With r2SCAN, we obtain for MgCdZn₃Te₅(100) surface in Imm2, orthorhombic (6.6 Å thick layer) a calculated minimum direct band gap of 2.081 eV.
With HSEsol, we obtain for YAlCO(112̄0) surface in R3̄m, rhombohedral (3.4 Å thick layer) a calculated minimum direct band gap of 2.036 eV.
Calculations on In2Po5 in C2/m with HSE06+D3 yield a calculated minimum direct band gap of 0.972 eV.
With HSE12s, we obtain for a (100) film of TlCu₃Se₂ (around 14 angstroms thick, outermost selenium swapped out for sulfur) a calculated minimum direct band gap of 1.128 eV.